Relaxed structures from a DFT study of interstitial O near the interface of amorphous HfO2 on amorphous InGaZnO4

They can include metastable forms and reference structures, such as a clean host or a free molecule. Learned potentials proposed many of the starting structures, and made any amorphous part.

A periodic cell (Ga20Hf40In20O161Zn20, charge +1, net moment 1 μB), relaxed in HSE06:
261
Lattice="11 0 0 0 11 0 0 0 26.3517" pbc="T T T"
O 7.918 1.131 -0.002
O 6.044 8.438 0.135
O 8.025 3.902 0.226
Zn 6.185 4.969 0.293
In 1.705 9.34 0.262
O 5.16 0.137 0.48
O 4.323 5.74 0.467
Ga 0.756 4.316 0.721
O 3.415 8.291 0.66
O 10.37 5.633 0.917
In 9.657 2.013 0.987
Zn 5.175 2.065 1.06
O 0.177 7.993 1.123
O 7.687 9.819 1.493
Zn 6.96 7.597 1.697
In 4.785 9.595 1.806
O 0.627 2.79 1.949
O 7.074 5.508 1.907
In 9.701 9.521 1.909
O 0.712 10.313 1.855
Zn 7.233 0.622 2.038
In 1.859 1.037 1.966
O 1.804 5.33 1.974
O 3.58 2.163 2.246
Ga 8.943 5.512 2.244
In 3.597 6.63 2.26
O 8.775 7.473 2.339
Ga 0.608 6.742 2.442
O 6.538 2.388 2.471
O 9.228 0.833 2.695
O 9.193 3.689 2.722
O 5.305 7.801 2.813
O 3.162 10.442 2.836
Zn 2.921 3.808 2.918
Zn 6.189 4.176 3.137
O 1.939 7.814 3.099
O 5.828 10.831 3.381
O 4.453 4.903 3.496
O 10.433 5.945 3.647
Ga 1.581 9.601 3.594
Zn 4.226 0.928 3.728
In 0.057 3.868 3.82
Zn 8.137 2.441 3.901
O 10.335 9.291 3.953
O 1.196 0.613 4.112
In 10.18 0.371 4.638
O 1.946 4.022 4.593
O 7.645 6.04 4.624
In 9.118 7.603 4.559
In 5.776 7.231 4.783
Ga 6.82 10.406 4.84
O 3.655 6.864 4.942
O 7.291 8.685 4.96
O 6.74 3.334 5.057
O 8.153 0.702 5.24
O 10.199 2.627 5.218
O 3.725 1.699 5.411
O 2.042 9.435 5.434
In 3.583 4.873 5.564
Ga 7.228 4.859 5.961
In 2.006 0.616 6.102
Zn 5.399 2.175 6.101
Ga 2.989 8.037 6.141
O 5.962 0.101 6.327
O 5.594 5.644 6.329
O 9.909 7.506 6.499
O 10.949 10.738 6.517
O 4.751 8.486 6.705
Zn 0.377 8.79 6.8
Ga 10.629 3.045 6.964
Ga 7.722 0.977 7.106
O 0.057 4.761 7.441
O 8.315 4.898 7.442
O 1.82 7.429 7.398
Ga 4.867 10.154 7.471
O 0.991 1.913 7.611
O 3.27 4.508 7.574
Ga 9.752 6.09 7.612
O 6.466 2.256 7.71
O 3.12 10.694 7.701
O 9.184 2.165 7.782
Zn 5.519 6.986 7.754
Zn 1.727 5.612 8.116
O 8.441 10.591 8.075
In 10.378 0.38 8.451
O 7.164 7.292 8.7
O 0.58 9.529 8.847
In 7.795 3.453 8.95
O 5.739 10.413 9.035
Zn 2.024 2.255 9.168
Ga 4.189 4.531 9.267
O 4.493 6.43 9.277
In 7.543 9.198 9.274
Ga 2.362 9.987 9.262
O 10.239 6.662 9.35
Zn 5.494 1.387 9.46
O 3.929 2.681 9.546
O 6.095 4.479 10.014
O 3.625 8.897 10.009
O 2.387 5.392 10.119
Ga 10.883 8.325 10.08
O 2.148 0.463 10.279
O 7.168 1.952 10.294
O 10.084 0.909 10.407
O 8.994 3.959 10.627
In 6.319 6.595 10.555
Ga 3.145 7.132 10.557
O 9.259 9.02 10.602
Ga 9.611 5.683 10.801
O 1.353 2.744 10.953
O 1.383 7.897 11.071
O 6.468 8.775 11.088
Ga 4.898 9.835 11.108
O 5.027 0.66 11.303
In 8.32 0.673 11.378
Zn 0.644 0.614 11.558
In 3.38 1.839 11.57
Ga 1.698 4.398 11.638
O 8.161 6.433 11.619
Zn 6.773 3.359 11.706
O 10.991 5.199 11.91
O 4.541 6.73 11.881
O 3.487 3.909 12.147
In 9.857 3.238 12.478
In 8.576 8.448 12.542
O 0.288 9.952 12.562
O 4.223 9.406 12.785
O 7.931 2.172 12.898
Ga 4.458 5.215 12.889
Ga 1.047 8.326 12.954
O 8.088 10.509 13.019
O 10.777 1.568 13.199
O 6.181 4.527 13.163
O 2.644 1.019 13.321
O 10.383 7.484 13.342
O 2.006 6.702 13.441
Zn 5.521 8.254 13.48
O 1.171 3.919 13.593
Zn 7.752 5.805 13.716
O 7.226 7.641 13.836
Zn 10.277 10.722 13.948
O 9.387 4.612 13.99
Hf 0.227 5.731 14.115
Zn 3.268 10.325 14.142
Hf 1.436 2.123 14.458
Hf 7.433 0.975 14.627
O 4.255 5.513 14.716
O 1.847 8.856 14.737
O 5.669 2.265 15.086
Hf 2.991 7.141 15.252
O 4.72 8.205 15.32
Hf 5.673 4.243 15.398
O 8.971 10.886 15.389
O 0.674 0.312 15.512
O 8.457 2.36 15.709
O 7.347 5.205 15.677
O 6.095 10.838 15.722
O 2.889 2.609 15.843
O 1.653 5.669 15.813
O 0.119 2.785 15.938
O 10.21 6.018 15.904
O 3.357 10.732 16.054
Hf 9.194 4.276 16.181
Hf 4.534 1.257 16.521
Hf 10.015 1.155 16.562
Hf 1.329 9.734 16.7
Hf 5.847 9.04 16.757
O 7.528 8.063 16.916
O 2.417 7.856 17.128
O 10.822 8.262 17.123
O 5.404 4.303 17.343
Hf 0.612 6.41 17.422
Hf 1.772 3.343 17.468
O 10.896 4.34 17.638
O 10.485 10.602 17.82
O 5.113 7.417 17.912
O 5.868 1.479 18.04
O 8.322 4.617 17.951
Hf 6.753 6.105 18.138
Hf 9.055 8.762 18.108
O 9.347 1.981 18.288
O 3.489 2.275 18.252
O 2.263 10.256 18.351
O 2.12 5.138 18.537
O 5.113 9.934 18.506
O 7.975 10.407 18.56
O 1.05 1.984 18.668
Hf 3.564 8.504 19
Hf 5.233 3.22 19.143
O 8.143 7.186 19.168
Hf 9.837 3.779 19.281
O 10.617 6.122 19.309
Hf 9.671 0.423 19.625
Hf 6.322 0.257 19.724
Hf 2.578 0.841 19.66
O 5.862 5.301 19.708
O 1.692 7.764 19.681
O 9.987 8.911 19.967
O 6.851 2.518 20.173
Hf 1.402 5.754 20.349
O 4.573 1.275 20.367
O 8.641 4.784 20.509
O 0.516 0.167 20.607
O 3.014 9.927 20.605
O 9.708 2.201 20.735
O 0.432 4.031 20.721
O 4.284 7.606 20.653
O 4.182 3.833 20.778
O 8.117 0.156 20.918
Hf 9.28 6.704 20.861
Hf 0.813 9.117 21
O 2.29 1.983 21.373
O 5.995 9.916 21.434
Hf 4.698 5.73 21.572
Hf 7.556 3.567 21.723
O 0.192 7.02 21.737
Hf 0.398 2.223 21.832
O 7.9 7.786 21.847
O 2.577 5.935 21.963
Hf 4.197 9.234 22.237
Hf 4.134 2.329 22.297
O 6.519 5.196 22.317
Hf 7.899 9.722 22.339
O 2.089 8.713 22.586
O 10.082 9.514 22.556
O 8.993 5.623 22.789
O 4.041 0.245 22.855
O 6.19 2.389 22.871
O 5.071 7.387 23.088
O 8.77 2.885 23.218
O 4.154 4.266 23.187
O 0.582 0.823 23.439
Hf 1.575 6.981 23.398
O 0.463 3.409 23.487
Hf 7.266 6.7 23.582
O 8.522 0.089 23.948
O 7.25 8.751 24.099
Hf 9.827 4.488 24.199
O 3.236 2.147 24.31
Hf 10.427 10.368 24.334
Hf 7.402 1.795 24.415
O 3.963 9.284 24.498
O 6.12 0.261 24.572
O 0.17 6.031 24.581
O 2.963 6.331 24.694
Hf 4.104 0.251 24.881
O 0.638 8.646 24.884
Hf 1.158 2.039 25.001
O 5.926 5.933 24.954
Hf 3.834 4.332 25.117
O 8.587 6.357 25.171
O 8.067 3.722 25.288
Hf 4.572 7.451 25.3
Hf 10.184 7.288 25.836
O 9.299 9.23 25.838
Hf 7.289 9.977 25.781
O 10.792 0.758 25.906
O 5.364 3.233 25.9
O 10.576 3.319 25.887
O 2.109 3.696 25.977
O 2.36 0.386 26.106

A periodic cell (Ga20Hf40In20O161Zn20), relaxed in HSE06:
261
Lattice="11 0 0 0 11 0 0 0 26.3517" pbc="T T T"
O 7.856 1.045 0.043
O 6.03 8.407 0.171
In 1.719 9.331 0.27
O 4.371 5.734 0.437
O 5.194 0.074 0.461
Ga 0.875 4.362 0.719
O 3.428 8.285 0.679
In 9.483 2.192 0.874
O 10.391 5.637 0.868
Zn 5.234 2.025 0.998
O 0.165 7.993 1.122
Zn 6.951 7.473 1.632
O 7.622 9.804 1.568
O 7.186 5.42 1.69
In 4.839 9.571 1.835
In 1.872 1.053 1.922
In 9.678 9.552 1.875
O 0.732 10.31 1.872
O 0.814 2.885 2.009
O 1.841 5.401 1.979
Zn 7.266 0.614 2.101
O 3.654 2.149 2.203
Ga 9.008 5.529 2.205
In 3.627 6.612 2.201
O 8.76 7.457 2.335
O 6.622 2.441 2.352
Ga 0.634 6.788 2.455
O 9.246 3.687 2.615
O 9.243 0.923 2.666
O 5.33 7.753 2.811
O 3.197 10.453 2.824
Zn 2.933 3.779 2.894
Zn 6.18 4.224 2.912
O 1.966 7.844 3.115
O 5.837 10.863 3.417
O 4.488 4.892 3.471
O 10.457 5.939 3.629
Ga 1.628 9.629 3.576
Zn 4.219 0.942 3.72
Zn 8.169 2.479 3.842
In 0.1 3.866 3.791
O 10.263 9.309 3.933
O 1.213 0.614 4.111
In 9.089 7.604 4.525
In 10.182 0.378 4.597
O 1.985 4.014 4.591
O 7.638 5.995 4.558
In 5.769 7.184 4.769
Ga 6.828 10.378 4.859
O 6.784 3.269 5.041
O 3.661 6.837 4.966
O 7.259 8.647 5.001
O 10.191 2.656 5.189
O 8.17 0.657 5.253
O 3.738 1.702 5.417
O 2.049 9.436 5.433
In 3.615 4.838 5.554
Ga 7.243 4.813 5.908
In 2.011 0.616 6.098
Zn 5.438 2.15 6.071
Ga 2.983 8.025 6.14
O 5.969 0.081 6.346
O 5.618 5.605 6.324
O 9.899 7.497 6.468
O 10.949 10.744 6.502
O 4.733 8.471 6.736
Zn 0.364 8.794 6.764
Ga 10.626 3.047 6.94
Ga 7.734 0.965 7.098
O 0.057 4.759 7.434
O 8.315 4.889 7.412
O 1.798 7.432 7.391
Ga 4.863 10.142 7.483
O 0.991 1.921 7.601
O 3.276 4.515 7.576
Ga 9.748 6.087 7.589
O 6.471 2.237 7.717
Zn 5.534 6.962 7.741
O 3.121 10.705 7.708
O 9.19 2.163 7.771
Zn 1.728 5.612 8.097
O 8.444 10.591 8.095
In 10.384 0.38 8.44
O 7.167 7.287 8.703
O 0.576 9.526 8.842
In 7.796 3.449 8.936
O 5.731 10.402 9.054
Zn 2.019 2.261 9.163
Ga 4.191 4.531 9.262
O 4.5 6.429 9.277
O 10.23 6.656 9.337
In 7.544 9.193 9.282
Ga 2.355 9.989 9.258
Zn 5.5 1.39 9.46
O 3.927 2.683 9.55
O 6.1 4.476 10.007
O 3.613 8.896 10.011
O 2.386 5.396 10.12
Ga 10.882 8.316 10.068
O 2.138 0.464 10.278
O 7.176 1.951 10.301
O 10.09 0.899 10.401
O 8.986 3.955 10.628
In 6.32 6.592 10.556
Ga 3.145 7.13 10.556
O 9.262 9.007 10.607
Ga 9.606 5.68 10.793
O 1.351 2.754 10.949
O 1.373 7.891 11.074
O 6.467 8.771 11.095
Ga 4.899 9.839 11.095
O 5.019 0.665 11.3
In 8.336 0.679 11.39
Zn 0.64 0.597 11.562
In 3.37 1.842 11.568
Ga 1.694 4.407 11.641
O 8.162 6.432 11.622
Zn 6.795 3.364 11.705
O 10.982 5.2 11.912
O 4.54 6.725 11.884
O 3.478 3.91 12.159
In 9.869 3.247 12.49
In 8.584 8.446 12.549
O 0.277 9.943 12.578
O 4.224 9.409 12.776
O 7.944 2.174 12.912
Ga 4.465 5.208 12.891
Ga 1.039 8.316 12.959
O 8.104 10.508 13.03
O 10.774 1.558 13.193
O 6.19 4.528 13.161
O 2.63 1.013 13.315
O 1.998 6.687 13.444
O 10.379 7.477 13.365
Zn 5.52 8.253 13.469
O 1.15 3.91 13.596
Zn 7.755 5.805 13.739
O 7.227 7.641 13.84
O 9.384 4.611 14.009
Zn 10.279 10.722 13.972
Hf 0.222 5.726 14.141
Zn 3.266 10.319 14.136
Hf 1.424 2.111 14.464
Hf 7.446 0.977 14.647
O 4.259 5.502 14.717
O 1.85 8.849 14.732
O 5.674 2.259 15.082
Hf 2.995 7.131 15.25
O 4.727 8.196 15.31
Hf 5.677 4.236 15.41
O 8.983 10.897 15.416
O 0.673 0.31 15.534
O 7.347 5.202 15.702
O 6.102 10.828 15.714
O 8.453 2.356 15.752
O 2.883 2.609 15.831
O 1.65 5.664 15.826
O 0.102 2.787 15.936
O 10.212 6.01 15.932
O 3.356 10.733 16.045
Hf 9.2 4.268 16.211
Hf 4.526 1.257 16.514
Hf 10.023 1.153 16.619
Hf 5.875 9.025 16.744
Hf 1.335 9.721 16.706
O 7.566 8.081 16.918
O 2.444 7.85 17.111
O 10.841 8.25 17.152
O 5.384 4.255 17.34
Hf 1.766 3.337 17.462
Hf 0.622 6.396 17.464
O 10.882 4.321 17.664
O 5.138 7.382 17.891
O 10.478 10.58 17.852
O 5.848 1.444 18.034
O 8.316 4.597 17.982
Hf 9.071 8.753 18.147
O 3.477 2.271 18.247
Hf 6.773 6.078 18.171
O 9.349 1.962 18.347
O 2.276 10.227 18.349
O 2.111 5.114 18.544
O 5.135 9.891 18.497
O 1.048 1.933 18.599
O 7.983 10.398 18.592
Hf 3.604 8.457 18.974
Hf 5.214 3.187 19.149
O 8.142 7.175 19.188
Hf 9.825 3.784 19.331
O 10.588 6.098 19.338
O 1.714 7.693 19.597
Hf 6.312 0.24 19.729
Hf 9.667 0.395 19.688
Hf 2.545 0.834 19.662
O 5.87 5.245 19.706
O 9.998 8.89 20.018
O 6.846 2.459 20.152
O 4.548 1.253 20.356
Hf 1.381 5.731 20.372
O 0.56 0.148 20.56
O 8.656 4.792 20.585
O 4.268 7.554 20.637
O 2.997 9.877 20.588
O 0.442 3.994 20.708
O 9.696 2.177 20.8
O 4.177 3.807 20.792
Hf 9.252 6.755 20.942
Hf 0.937 9.085 20.92
O 8.099 0.092 20.966
O 2.266 1.981 21.375
O 5.904 9.928 21.429
Hf 4.669 5.698 21.601
Hf 7.506 3.534 21.714
O 0.212 7.033 21.708
O 7.728 7.81 21.804
Hf 0.387 2.243 21.903
O 2.546 5.894 21.986
Hf 4.112 2.31 22.317
O 6.506 5.18 22.308
Hf 4.142 9.185 22.267
Hf 7.682 9.754 22.443
O 10.528 9.758 22.485
O 2.121 8.64 22.566
O 3.993 0.2 22.846
O 6.152 2.39 22.859
O 8.975 5.731 22.872
O 5.045 7.358 23.081
O 9.608 8.862 23.137
O 4.147 4.265 23.211
O 8.67 2.968 23.261
Hf 1.541 6.943 23.438
O 0.589 0.877 23.496
O 0.388 3.436 23.527
Hf 7.232 6.713 23.551
O 8.502 0.142 23.957
O 7.117 8.739 24.169
O 3.246 2.108 24.296
Hf 9.682 4.456 24.355
Hf 10.36 10.451 24.44
O 6.108 0.292 24.549
O 3.953 9.258 24.514
Hf 7.3 1.988 24.563
O 0.1 6.048 24.594
O 2.961 6.339 24.697
Hf 4.103 0.233 24.867
O 5.887 5.842 24.893
O 0.635 8.683 24.928
Hf 1.195 2.083 25.023
Hf 4 4.364 25.174
O 8.492 6.334 25.267
Hf 4.581 7.426 25.331
O 8.248 3.58 25.633
O 5.559 3.069 25.726
Hf 10.147 7.323 25.829
Hf 7.222 10.026 25.835
O 10.767 0.821 25.948
O 10.738 3.358 25.942
O 2.256 3.717 26.001
O 9.258 9.28 25.953
O 2.367 0.399 26.132
Zn 6.863 4.821 26.238

A periodic cell (Ga20Hf40In20O161Zn20, charge -2), relaxed in HSE06:
261
Lattice="11 0 0 0 11 0 0 0 26.3517" pbc="T T T"
O 7.896 1.016 0.036
O 6.068 8.374 0.017
In 1.779 9.242 0.184
O 5.181 0.073 0.428
O 4.392 5.677 0.385
O 3.508 8.242 0.646
Ga 0.866 4.261 0.741
O 10.347 5.415 0.744
In 9.522 2.126 0.901
Zn 5.198 1.994 1.043
O 0.45 7.763 0.987
Zn 6.992 7.402 1.463
O 7.543 9.776 1.518
O 8.917 7.397 1.574
O 7.18 5.354 1.714
In 4.974 9.534 1.787
In 9.668 9.579 1.791
O 0.776 10.152 1.784
In 1.844 0.955 1.901
O 1.866 5.353 1.916
Zn 7.314 0.61 2.109
O 0.818 2.831 2.067
Ga 9.027 5.452 2.103
O 3.602 2.107 2.225
In 3.678 6.558 2.159
O 6.642 2.407 2.335
Ga 0.731 6.739 2.466
O 9.347 0.713 2.553
O 9.252 3.576 2.593
O 5.436 7.695 2.721
O 3.309 10.364 2.755
Zn 2.798 3.725 2.925
Zn 6.14 4.168 2.963
O 2.065 7.754 3.154
O 4.419 4.866 3.393
O 5.863 10.87 3.417
O 10.369 6.01 3.483
Ga 1.826 9.541 3.581
Zn 4.198 0.886 3.723
O 10.119 9.202 3.835
O 1.289 0.35 3.989
Zn 8.119 2.608 3.997
In 10.961 3.842 3.954
O 7.702 6.102 4.424
In 10.223 0.268 4.527
O 1.913 4.274 4.577
In 9.156 7.576 4.637
In 5.87 7.218 4.724
Ga 6.872 10.44 4.853
O 6.551 3.397 4.956
O 3.789 6.897 4.977
O 7.323 8.713 5.007
O 8.195 0.792 5.19
O 0.065 2.172 5.266
O 3.656 1.732 5.371
O 9.228 3.905 5.38
In 3.706 4.889 5.479
O 2.062 9.35 5.459
Ga 7.531 4.796 5.797
In 1.828 0.829 6.055
Zn 5.336 2.256 6.061
O 5.801 5.656 6.236
Ga 3.067 8.022 6.191
O 5.978 0.159 6.316
O 9.989 7.472 6.527
O 10.922 10.669 6.463
Ga 10.437 3.115 6.755
O 4.779 8.54 6.785
Zn 0.468 8.785 6.78
Ga 7.676 1.046 7.074
O 1.881 7.41 7.446
O 3.364 4.532 7.506
O 0.045 4.717 7.52
Ga 4.828 10.237 7.453
O 8.204 5.082 7.582
O 0.874 1.904 7.742
O 9.107 2.208 7.724
O 6.4 2.317 7.692
Ga 9.773 6.066 7.654
Zn 5.626 6.946 7.668
O 3.083 10.809 7.661
Zn 1.747 5.55 7.995
O 8.409 10.658 8.052
In 10.365 0.445 8.381
O 7.155 7.396 8.736
In 7.754 3.525 8.912
O 0.583 9.582 8.85
O 5.69 10.503 9.038
Zn 1.963 2.297 9.203
Ga 4.192 4.586 9.235
O 4.502 6.491 9.212
Ga 2.358 10.085 9.218
In 7.509 9.299 9.274
O 10.23 6.703 9.381
Zn 5.456 1.467 9.451
O 3.879 2.745 9.575
O 6.058 4.538 10.03
O 3.594 8.969 10
O 2.408 5.412 10.089
Ga 10.879 8.371 10.062
O 2.161 0.501 10.331
O 7.147 2.019 10.269
O 10.053 0.93 10.379
In 6.29 6.671 10.528
Ga 3.133 7.181 10.469
O 9.249 9.064 10.597
O 8.932 4.008 10.671
Ga 9.579 5.73 10.81
O 1.311 2.79 11.002
O 1.369 7.912 11.066
O 6.448 8.861 11.101
Ga 4.866 9.908 11.097
O 5.022 0.73 11.325
In 8.295 0.744 11.361
Zn 0.605 0.639 11.53
In 3.362 1.896 11.591
Ga 1.687 4.465 11.614
O 8.127 6.485 11.629
Zn 6.808 3.448 11.685
O 4.512 6.782 11.84
O 10.981 5.251 11.907
O 3.435 3.964 12.208
In 9.876 3.283 12.479
In 8.551 8.501 12.52
O 0.287 9.986 12.567
O 4.205 9.467 12.788
O 7.919 2.223 12.898
Ga 4.443 5.284 12.871
Ga 1.035 8.352 12.937
O 8.071 10.566 13.005
O 10.76 1.592 13.198
O 6.159 4.583 13.155
O 10.361 7.528 13.346
O 2.647 1.079 13.354
O 1.984 6.738 13.456
Zn 5.512 8.337 13.49
O 1.104 3.954 13.621
Zn 7.727 5.859 13.713
O 7.212 7.705 13.84
Zn 10.262 10.756 13.943
O 9.362 4.66 13.986
Hf 0.204 5.775 14.13
Zn 3.245 10.369 14.154
Hf 1.408 2.162 14.471
Hf 7.409 1.012 14.616
O 4.244 5.575 14.707
O 1.829 8.895 14.745
O 5.642 2.299 15.072
Hf 2.97 7.187 15.265
O 4.697 8.262 15.327
Hf 5.646 4.28 15.386
O 8.95 10.922 15.376
O 0.653 0.349 15.514
O 8.422 2.391 15.716
O 7.322 5.237 15.666
O 6.081 10.869 15.719
O 1.632 5.715 15.825
O 2.857 2.662 15.856
O 0.076 2.814 15.949
O 10.188 6.048 15.917
O 3.339 10.787 16.063
Hf 9.173 4.305 16.181
Hf 4.514 1.307 16.531
Hf 9.983 1.18 16.57
Hf 1.295 9.77 16.716
Hf 5.832 9.073 16.781
O 7.501 8.069 16.931
O 2.393 7.894 17.14
O 10.797 8.287 17.131
O 5.372 4.288 17.322
Hf 1.754 3.379 17.493
Hf 0.589 6.439 17.452
O 10.872 4.367 17.651
O 10.476 10.63 17.798
O 8.293 4.63 17.936
O 5.086 7.434 17.901
O 5.842 1.488 18.047
Hf 6.734 6.128 18.148
Hf 9.03 8.77 18.137
O 9.316 1.974 18.308
O 3.462 2.301 18.266
O 2.244 10.292 18.35
O 5.091 9.938 18.522
O 7.941 10.412 18.545
O 2.088 5.177 18.554
O 1.018 2.019 18.675
Hf 3.525 8.524 19.015
Hf 5.225 3.232 19.162
O 8.118 7.198 19.198
Hf 9.821 3.754 19.288
O 10.569 6.169 19.312
Hf 9.674 0.402 19.654
Hf 2.545 0.86 19.692
O 5.809 5.313 19.674
O 1.642 7.793 19.684
Hf 6.306 0.263 19.758
O 9.971 9.059 19.941
O 6.827 2.522 20.2
O 4.548 1.278 20.371
Hf 1.36 5.799 20.384
O 8.591 4.746 20.474
O 0.535 0.188 20.601
O 4.234 7.596 20.649
O 2.993 9.934 20.607
O 0.391 4.063 20.71
O 9.698 2.198 20.769
O 4.155 3.834 20.781
O 8.098 0.17 20.915
Hf 9.236 6.618 20.911
Hf 0.771 9.145 21.05
O 2.267 2.019 21.389
O 5.989 9.907 21.433
Hf 4.637 5.719 21.593
O 0.126 7.028 21.739
Hf 7.56 3.558 21.784
Hf 0.378 2.27 21.891
O 7.938 7.795 21.856
O 2.514 5.944 21.99
Hf 4.167 9.218 22.248
Hf 4.132 2.328 22.316
O 6.484 5.205 22.25
Hf 7.916 9.753 22.38
O 10.086 9.56 22.532
O 2.061 8.681 22.587
O 4.032 0.215 22.827
O 8.916 5.518 22.804
O 6.164 2.439 22.89
O 5.085 7.378 23.075
O 4.128 4.28 23.194
O 8.71 2.879 23.307
O 0.593 0.812 23.428
O 0.412 3.401 23.53
Hf 7.248 6.685 23.548
Hf 1.467 6.974 23.486
O 8.514 0.084 23.992
O 7.306 8.731 24.092
O 3.275 2.105 24.281
Hf 9.673 4.435 24.432
Hf 10.406 10.397 24.373
O 6.124 0.286 24.537
O 3.949 9.25 24.48
Hf 7.313 1.973 24.591
O 0.029 6.045 24.593
O 2.92 6.332 24.684
Hf 4.125 0.225 24.863
O 5.884 5.805 24.855
O 0.584 8.631 24.858
Hf 1.2 2.016 24.995
Hf 3.968 4.314 25.162
O 8.474 6.244 25.18
Hf 4.572 7.386 25.286
O 5.527 3.041 25.75
O 8.211 3.567 25.657
Hf 7.265 10.016 25.766
O 10.816 0.739 25.906
O 10.741 3.223 25.919
O 9.308 9.281 25.916
O 2.239 3.648 25.99
Hf 10.061 7.261 25.98
O 2.386 0.355 26.084
Zn 6.774 4.756 26.262
